Computed values

According to LDA, MgZnO2 (P3m1) (P3m1 order with 17% unlike pairs) has an E$_{form}$ of -2.36 eV per atom. According to PBE+D4, copper(I) tetrachloroaluminate (CuAlCl4) (No. 10) ([100] axis strained uniaxially by -1.2%) has an electron band mass of 0.47 m0. According to PET-MAD-S 1.6 (machine-learned potential), C$_4$GeSi$_3$ (R3m, no. 160) has an E$_{form}$ of 0.61 eV per atom. At the PET-OMat-S (machine-learned potential) level, Cd3Hg3Zn2Se8 (Cmm2) (+2.4% biaxial strain in the (001) plane, other dimensions held) (remark: without LO-TO splitting) shows a highest Γ-point phonon frequency of 179 1/cm.